{"compound": "NH₂/H-terminated AlN(101̄0) (one NH₂ on each surface Al, one H on each surface N)", "system": "band of the N-H stretch of weakly hydrogen-bonded NH bonded to Al and Hf (one mode per cell) at the reacting site before the step N-H* + N-Hf(NH2)3* → (N)2Hf(NH2)2* + NH3 (earlier: HfCl4 binds at N-H and loses Cl as HCl, then NH3 replaces the grafted group's Cl with NH2, releasing HCl (three times)), 0.9 nm² cell", "method": "r2SCAN+rVV10", "remark": "not checked against measurements", "infrared intensity (per cell, field normal to the surface) [km/mol]": 2.0}
{"compound": "V_O + H near the interface of a-HfO₂ on a-In₂O₃", "system": "0.0 Å into the amorphous HfO2 from interface 1", "method": "r2SCAN meta-GGA", "remark": "one site in one model; the defect moves or rebonds away from this site; a lower structure may be missing; the passivant doesn't stay bonded at the defect; its depth differs with its charge; not checked against measurements", "passivation reaction energy (negative if exothermic) exchanging atoms with H2 molecules (Fermi level at mid-gap of amorphous In2O3) [eV]": -1.70}
{"compound": "WF₂Cl₃⁻ formation by electron attachment to gas-phase WF₂Cl₄ with loss of a neutral chlorine atom", "method": "CCSD(T)//ωB97X-D3(BJ)", "remark": "not checked against measurements; a large triples correction", "thermochemical threshold energy at 0 K [eV]": -0.78}
{"compound": "amorphous InGaZnO4", "system": "H atom (neighbours Zn at 1.65 Å (which has 3 O), Ga at 1.73 Å (3 O); nearest O at 2.48 and 2.84 Å) at an O vacancy holding one H (charge 0; as H on metal; the missing O was bonded to 2 Ga and 1 Zn; nearest metals Ga at 1.7 Å, Ga at 1.8 Å, Zn at 2.0 Å, Zn at 3.8 Å and In at 3.8 Å)", "method": "LAK on r2SCAN geometries", "remark": "not checked against measurements; a learned potential made the glass; it may ionize in a larger cell; this form is never the stable one in HSE06", "isotropic ¹H hyperfine coupling [MHz]": 237, "principal ¹H hyperfine value (smallest in size) [MHz]": 234, "principal ¹H hyperfine value (middle in size) [MHz]": 236, "principal ¹H hyperfine value (largest in size) [MHz]": 242}
{"compound": "β-Ga2O3", "space_group": "C2/m", "system": "vanadium (V, which isn't a vacancy) on Ga's site, charge 0, spin 1, on the Ga site with 6 O at a mean 2.00 Å, about Cs symmetry, nucleus: O with 2 Ga at 1.84 Å and 1 V at 1.95 Å, 1.95 Å from the atom with the most spin", "method": "HSE06 hybrid DFT", "net p spin on the atom (in its PAW sphere) [electrons]": -0.012}
{"compound": "rutile (TiO₂)", "system": "Ir replacing Ti, charge +3, spin 1, about D2h symmetry, nucleus: O with 3 Ti at 1.94 to 2.00 Å, 4.56 Å from the atom with the most spin, mean of 8 alike", "method": "HSE06 hybrid DFT", "remark": "the ground state is unsure", "isotropic ¹⁷O hyperfine coupling a [MHz]": -0.30, "axial ¹⁷O hyperfine coupling b (A∥ = a + 2b) [MHz]": -0.52, "net spin on the atom (in its Voronoi cell) [electrons]": 0.005, "net p spin on the atom (in its PAW sphere) [electrons]": 0.005}
{"compound": "*CH₃O → *HCHO + *H over Rh(100)", "method": "harmonic transition-state theory on RPBE//rev-vdW-DF2", "log10 of the forward rate constant in s⁻¹ (200 °C)": 6.8, "log10 of the forward rate constant in s⁻¹ (300 °C)": 7.8, "log10 of the forward rate constant in s⁻¹ (400 °C)": 8.5, "log10 of the backward rate constant in s⁻¹ (300 °C, per site at unit coverages)": 6.1}
{"compound": "baddeleyite-type HfO₂", "system": "complex formed by W replacing Hf and an O monovacancy, on the O site with 3 Hf neighbours at a mean 2.08 Å, net spin 2 μB at charge +2 and 1 μB at charge +1, in a metastable form at charge +2 and +1", "method": "HSE06 hybrid DFT", "remark": "the host also self-traps holes; such values missed their lab check", "emission width at 0 K (hole capture at charge +1) [eV]": 0.47}
{"compound": "otherwise clean AlAs(110)", "system": "reaction C2H5* + H* → C2H6(g) (recombinative desorption) at two top atoms that face each other across a trough (Al-C2H5 and As-H), 1.36 nm² cell", "method": "r2SCAN+rVV10", "remark": "this method missed its lab check on barriers", "activation barrier [eV]": 0.93, "reverse barrier (from the adsorbed products) [eV]": 1.64}
{"compound": "the gas-phase dissociative ionization e⁻ + CoCp(CO)(OH2) → CoCp(CO)⁺ + H2O + 2 e⁻", "method": "ωB97M-V//ωB97X-D3(BJ)", "remark": "not checked against measurements; a ground state's spin is unsure", "thermochemical threshold energy at 0 K [eV]": 7.50}
{"compound": "Ni₂Al₃", "space_group": "P3̄m1", "system": "vacancy-assisted Ti migration, on Ni's site, paired with a vacancy of Ni, rich limits set by the pure elements or spontaneous vacancies, ignoring other compounds", "method": "optB86b-vdW on r2SCAN geometries", "remark": "the same calculation in r2SCAN missed its lab check; an upper bound; diffusion in real samples may be far faster", "activation energy of diffusion with equilibrium vacancies (Ni-rich) [eV]": 2.99, "activation energy of diffusion with equilibrium vacancies (Al-rich) [eV]": 1.44}
{"compound": "the aqueous cleavage of the Ge-F bond of Ge(OH)3-F by HF with H3O⁺", "system": "3 further explicit waters, etchant at 1 mol/L, its parts already together, associative path", "method": "LC-ωPBE-D3(BJ)/SMD//B3LYP-D4", "remark": "this method missed its lab check", "Gibbs energy barrier at 25 °C (largest rise from the reactants or any minimum reached first, even off the path) [kJ/mol]": 41.1, "log10 of the Eyring rate per bond in s⁻¹ (25 °C, 1 mol/L of preassociated etchant)": 5.6}
{"compound": "HfZrO₄", "space_group": "P1̄", "system": "Br replacing O, an ordered alloy, on the 2i site with 1 Hf + 2 Zr + 1 O neighbours at a mean 2.20 Å", "method": "DD-RSH-CAM", "remark": "a lower state may be missing; a further charge may be stable; this method missed its lab check", "highest stable charge [e]": 3}
{"compound": "zinc-blende GaP", "space_group": "F-43m", "system": "N on P's site next to a vacancy of Ga, charge -3, C3v symmetry", "method": "HSE06 at r2SCAN's lattice", "mean distance from N to 3 Ga neighbours (for the defect's N, 64-site cell, one k-point) [Å]": 1.910}
{"compound": "β-ZrF₄(100) plus one ZrF₄ formula unit", "system": "reaction Zr* + 4 F* + 3 NH3(g) → ZrF(NH2)3(g) + 3 HF(g) at the added Zr atom (originally bonded to 6 F), 1.54 nm² cell", "method": "rev-vdW-DF2//r2SCAN+rVV10", "remark": "r2SCAN+rVV10 missed its lab check on which materials etch", "overall reaction energy per atom removed [eV]": 5.08}
{"compound": "InAs", "space_group": "F4̄3m", "system": "in shear on (001) along [110], other stresses relaxed", "method": "RPBE", "remark": "not checked against measurements", "engineering shear strain at the peak stress [%]": 30}
{"compound": "In-Ga-O in the amorphous phase (In:Ga at. ratio 3:1)", "system": "O atom (neighbours Ga at 1.89 Å (which has 4 O), Ga at 1.97 Å (4 O), In at 2.23 Å (6 O), In at 2.43 Å (5 O); 3.97 Å from the defect) at an O vacancy (charge +2; the missing O was bonded to 2 In and 2 Ga; nearest metals Ga at 2.0 Å, Ga at 2.1 Å, In at 2.6 Å, In at 2.7 Å and In at 3.6 Å)", "method": "HSE06 ΔSCF on r2SCAN geometries", "remark": "not checked against measurements; a learned potential made the glass; without the cell's charged background, about 0.2 eV higher per unit of positive charge", "core-level O 1s binding-energy shift (relative to its element's mean in the defect-free film) [eV]": 1.08}
{"compound": "non-crystalline In–Ga–Zn oxide with [In]:[Ga]:[Zn] = 2:3:1", "system": "O atom (bonded to 2 In and 1 Ga; 2.51 Å from the defect) at interstitial H (charge -1; as H on metal; nearest metals In at 1.9 Å, In at 1.9 Å, In at 2.8 Å, Ga at 3.0 Å and Ga at 3.1 Å)", "method": "HSE06 on r2SCAN geometries", "remark": "such values missed their lab check; a learned potential made the glass; usually not the lowest form at this charge; includes a lasting rearrangement of the glass", "quadrupole coupling C_Q of ¹⁷O [MHz]": 6.66}
{"compound": "interstitial O near the interface of amorphous Al2O3 on amorphous SiO2", "system": "2.0 Å into the amorphous Al2O3 from interface 1, bonded to 3 Al at charge +2, bonded to 4 Al at charge -2", "method": "TASK", "remark": "one site in one model; shallow levels aren't counted; includes a wider rearrangement of the stack; the defect moves or rebonds away from this site", "stable charge with the Fermi level at the VBM of amorphous Al2O3 [e]": 1, "stable charge with the Fermi level at the CBM of amorphous Al2O3 [e]": -2}
{"compound": "monoclinic ZrO₂", "space_group": "P2₁/c", "system": "Ni replacing Zr, charge 0, spin 1, about C1 symmetry", "method": "DD-PBE0 on HSE06 geometries", "remark": "a lower, rearranged state exists", "net spin on all the Ni atoms [electrons]": 0.98, "net spin on all the O atoms [electrons]": 1.04, "net spin on all the Zr atoms [electrons]": -0.01}
{"compound": "α-cristobalite SiO₂(101) with a surface Si-CH₃ density of 4.9 nm⁻²", "system": "etch step (*O)3Si(CH3) + HCl(g) → (*O)2SiCl(CH3) + *OH (HCl breaking the Si-O back bond), 1.63 nm² cell", "method": "rev-vdW-DF2//r2SCAN+rVV10", "remark": "r2SCAN+rVV10 missed its lab check on barriers", "activation barrier (from the adsorbed state) [eV]": 1.52, "transition-state energy (relative to the separated reactants) [eV]": 1.20, "reverse barrier [eV]": 0.55}
{"compound": "luzonite Ga₃AlAs₄", "system": "Gd replacing Ga, an ordered alloy", "method": "DD-RSH-CAM", "distance from the Gd atom to its nearest neighbour, As (charge 0) [Å]": 2.75, "displacement of the Gd atom from the lattice site (charge 0) [Å]": 0.07}
{"compound": "capacitor at V = 0 (film: wurtzite Al₀.₆₇Sc₀.₃₃N (0001), both electrodes: TiN (111) with Ti termination)", "system": "8 cation planes thick, ordered alloy with zigzag chains of the rarer cation, rock-salt TiN strained to fit the film, abrupt single-domain model, with Nb in place of the metal of the electrode's first plane at its top interface", "method": "PBEsol on r2SCAN+rVV10 geometries", "remark": "not checked against measurements; the electrode is strained by up to 5.6%", "difference between the polarities in the two interfaces' mean electron barrier (polarized up minus down) [eV]": -0.06, "energy difference between the polarities (polarized up minus down) [J/m²]": -0.26}
{"compound": "tetragonal SrTiO3", "space_group": "I4/mcm", "system": "F on O's site next to Mg on Ti's site, charge 0, spin 1/2, on the O site with 4 Sr and 2 Ti at a mean 2.49 Å, about C1 symmetry, nucleus: Sr with 11 O at 2.61 to 2.92 Å and 1 F at 2.97 Å, 2.72 Å from the atom with the most spin", "method": "r2SCAN on HSE06 geometries", "remark": "this charge is never the stable one; some of the distortion may be the host's own", "quadrupole coupling eQVzz/h of ⁸⁷Sr [MHz]": -10.9, "net spin on the atom (in its Voronoi cell) [electrons]": -0.002}
{"compound": "a shorted capacitor of tetragonal (P4mm) PbTiO3 (001) between Au(001) electrodes", "system": "16 cation planes thick, ending in TiO2 below and PbO above, fcc Au strained to fit the film, abrupt single-domain model, polarized toward the top interface, reached by spontaneous reversal from the opposite polarity", "method": "r2SCAN+rVV10", "remark": "the same calculation in HSE06 missed its lab check; the electrode is strained by up to 5.7%", "electron barrier (interface that the polarization points away from) [eV]": 1.19, "electron barrier (interface that the polarization points toward) [eV]": 0.46, "hole barrier (interface that the polarization points away from) [eV]": 0.80, "hole barrier (interface that the polarization points toward) [eV]": 1.54}
{"compound": "In-Ga-O in the amorphous phase (In:Ga at. ratio 1:2)", "system": "O atom (bonded to 2 In and 1 Ga at 1.79 to 2.15 Å), defect-free, quenched sample 8", "method": "HSE06 on r2SCAN geometries", "remark": "such values missed their lab check; a learned potential made the glass", "quadrupole coupling C_Q of ¹⁷O [MHz]": 5.04}
{"compound": "(V_O + H) near the interface of GaN(11̄00) with overlying SiO₂", "system": "0.7 Å into the amorphous SiO2 from interface 1", "method": "HSE06 hybrid DFT", "remark": "one site in one model", "net spin moment (charge state +1) [μB]": 0.00, "length of the H atom's shortest bond, to Si (charge state +1) [Å]": 1.573, "intrinsic atomic orbital (IAO) charge of the H atom (charge state +1) [e]": -0.16}
{"compound": "the aqueous cleavage of the Ga-As bond of Ga(OH)2(H2O)-AsH2 (a cluster model of GaAs) by HF", "system": "no further explicit waters, etchant at 1 mol/L, a path on which the metal first binds the new group", "method": "DLPNO-CCSD(T)/CBS//B3LYP-D4 plus ωB97M-V/SMD solvation", "remark": "this method missed its lab check; the metal has fewer neighbors than in many solids, so may react far more easily than its film; the metal may hold too few waters; ωB97M-V's barriers on metals are below measured ones", "Gibbs energy barrier at 25 °C (largest rise from the reactants or any minimum reached first) [kJ/mol]": 94.9, "log10 of the Eyring rate per bond in s⁻¹ (25 °C, 1 mol/L of etchant)": -3.8}
{"compound": "the gas-phase protolysis TaH2(CH3O)3 + H2 → TaH3(CH3O)2 + CH3OH", "method": "ωB97X-D3(BJ)", "Ta-H distance (new bond in the first product) [Å]": 1.77, "Ta-H Mayer bond order (new bond in the first product)": 0.97, "Hirshfeld charge on the Ta in the first product [e]": 0.59, "H-O distance (new bond in the second product) [Å]": 0.96, "H-O Mayer bond order (new bond in the second product)": 0.98}
{"compound": "Sc-Mo co-doped m-Hf₀.₅Zr₀.₅O₂ (P21/c), 12.5 cat% Sc and 6.25 cat% Mo", "system": "stress-free, one quasi-random Hf13Zr13Sc4Mo2O64 cell", "method": "HSE06 on r2SCAN+rVV10 geometries", "remark": "not checked against measurements", "calculated band gap (counting any defect levels) [eV]": 2.96}
{"compound": "water attack on cluster-modeled SiGe (Si(GeH₃)(SiH₃)(OH)-GeH₃) with Si-Ge bond rupture in aqueous solution", "system": "3 further explicit waters, in pure water, direct path with no adduct", "method": "ωB97M-V/SMD//B3LYP-D4", "remark": "this method missed its lab check", "Gibbs energy of the reactant complex relative to the separated reactants (25 °C) [kJ/mol]": 14.2, "Gibbs energy of the first transition state relative to the separated reactants (Si-O forms, Si-Ge breaks and 2 H transfers, 25 °C) [kJ/mol]": 89.9, "Gibbs energy of the intermediate relative to the separated reactants (with the bond broken and a new group on the center, 25 °C) [kJ/mol]": 71.8, "Gibbs energy of the second transition state relative to the separated reactants (2 H transfers, 25 °C) [kJ/mol]": 77.5, "Gibbs energy of the product complex relative to the separated reactants (25 °C) [kJ/mol]": -62.0}
{"compound": "bilayer of GaSe-type Ga2SSe (S-Ga-Ga-Se from the bottom) on HfS2 in AbC CbbC stacking", "system": "sites lettered from the bottom, anions in capitals, strained to a common lattice", "method": "HSE06-D3(BJ) on r2SCAN+rVV10 geometries", "remark": "not checked against measurements", "electrostatic potential step (vacuum above minus below) [mV]": 281.1}